Simulation summary

| Compound | Case | Theory | Remark | Result |
|---|---|---|---|---|
| Sn-doped InSb (F-43m, 4.5×10²⁰ cm⁻³, 3.12% of Sb sites substituted) | periodic array of neutral dopants, at the undoped r2SCAN+rVV10 lattice, no spin-orbit coupling | DFT-r2SCAN | not checked against measurements | band velocity relative to the undoped band's (corrected for the array's band folding, at the Fermi surface) 1.01; spectral weight kept by the unfolded band (at the Fermi surface) 90 %; share of the band on Sn (at the Fermi surface) 5.5 %; share of the band on the replaced atom before doping (at the Fermi surface) 2.5 % |
| InGaZnO4 (R3m) with [Pb_Zn] = 7.7×10²⁰ cm⁻³ (6.25% of all Zn sites) | crystal with Ga and Zn in separate layers, periodic array of neutral dopants, at the undoped r2SCAN lattice, site symmetry m, no spin-orbit coupling | TASK on r2SCAN geometries | not checked against measurements | band velocity relative to the undoped band's (corrected for the array's band folding, conduction band, at the level that one electron per dopant would reach) 0.92; spectral weight kept by the unfolded band (conduction band, at the level that one electron per dopant would reach) 91 %; share of the band on Pb (conduction band, at the level that one electron per dopant would reach) 1.3 %; share of the band on the replaced atom before doping (conduction band, at the level that one electron per dopant would reach) 0.5 % |
| Se-doped 3C-SiC (F-43m) with 3.12% of the C sites substituted (1.5×10²¹ cm⁻³) | periodic array of neutral dopants, at the undoped r2SCAN lattice, no spin-orbit coupling | HSE06 on r2SCAN geometries | not checked against measurements; the mass is rough, as the band is strongly mixed | band velocity relative to the undoped band's (corrected for the array's band folding, at the Fermi surface) 1.05 |
| Se-doped InGaZnO4 (R3m, 11.1% of Ga sites substituted, 1.4×10²¹ cm⁻³) | crystal with Ga and Zn in separate layers, periodic array of neutral dopants, at the undoped r2SCAN lattice, site symmetry m, no spin-orbit coupling | HSE06 on r2SCAN geometries | not checked against measurements; another form is close in energy, and other methods may prefer it | band velocity relative to the undoped band's (corrected for the array's band folding, conduction band, at the level that one electron per dopant would reach) 0.95; spectral weight kept by the unfolded band (conduction band, at the level that one electron per dopant would reach) 85 %; share of the band on Se (conduction band, at the level that one electron per dopant would reach) 2.5 %; share of the band on the replaced atom before doping (conduction band, at the level that one electron per dopant would reach) 1.8 % |
| C-doped InSb (F-43m, 4.5×10²⁰ cm⁻³, 3.12% of Sb sites substituted) | periodic array of neutral dopants, at the undoped r2SCAN+rVV10 lattice, no spin-orbit coupling | TASK on r2SCAN geometries | not checked against measurements | band velocity relative to the undoped band's (corrected for the array's band folding, at the Fermi surface) 0.96; spectral weight kept by the unfolded band (at the Fermi surface) 93 %; share of the band on C (at the Fermi surface) 0.8 %; share of the band on the replaced atom before doping (at the Fermi surface) 2.5 % |
| heavily bismuth-doped β-Ga2O3 (C2/m) with dopants occupying 8.33% of the gallium sites (3.2×10²¹ atoms/cm³) | periodic array of neutral dopants, site beside 6 O, at the undoped r2SCAN lattice, no spin-orbit coupling | DFT-r2SCAN | not checked against measurements | band velocity relative to the undoped band's (corrected for the array's band folding, conduction band, at the level that one electron per dopant would reach) 0.87; spectral weight kept by the unfolded band (conduction band, at the level that one electron per dopant would reach) 68 %; share of the band on Bi (conduction band, at the level that one electron per dopant would reach) 7.5 %; share of the band on the replaced atom before doping (conduction band, at the level that one electron per dopant would reach) 4.0 % |
| Be-substituted GaAlAs2 (P-4m2, 12.5% of the Al sublattice, dopant concentration 1.4×10²¹ cm⁻³) | ordered alloy, periodic array of neutral dopants, at the undoped r2SCAN lattice, no spin-orbit coupling | HSE06 on r2SCAN geometries | not checked against measurements | band velocity relative to the undoped band's (corrected for the array's band folding, at the Fermi surface) 1.02; spectral weight kept by the unfolded band (at the Fermi surface) 96 %; share of the band on Be (at the Fermi surface) 1.9 %; share of the band on the replaced atom before doping (at the Fermi surface) 1.1 % |
| InGaZnO4 (R3m) with [Y_Zn] = 7.7×10²⁰ cm⁻³ (6.25% of all Zn sites) | crystal with Ga and Zn in separate layers, periodic array of neutral dopants, at the undoped r2SCAN lattice, no spin-orbit coupling | LAK on r2SCAN geometries | not checked against measurements | band velocity relative to the undoped band's (corrected for the array's band folding, at the Fermi surface) 0.99; spectral weight kept by the unfolded band (at the Fermi surface) 98 %; share of the band on Y (at the Fermi surface) 0.7 %; share of the band on the replaced atom before doping (at the Fermi surface) 0.5 % |
| InGaZnO4 (R3m) with [B_In] = 7.7×10²⁰ cm⁻³ (6.25% of all In sites) | crystal with Ga and Zn in separate layers, periodic array of neutral dopants, at the undoped r2SCAN lattice, site symmetry 3m, no spin-orbit coupling | TASK on r2SCAN geometries | not checked against measurements; another form is close in energy, and other methods may prefer it | band velocity relative to the undoped band's (corrected for the array's band folding, conduction band, at the level that one electron per dopant would reach) 0.97; spectral weight kept by the unfolded band (conduction band, at the level that one electron per dopant would reach) 95 %; share of the band on B (conduction band, at the level that one electron per dopant would reach) 0.4 %; share of the band on the replaced atom before doping (conduction band, at the level that one electron per dopant would reach) 1.7 % |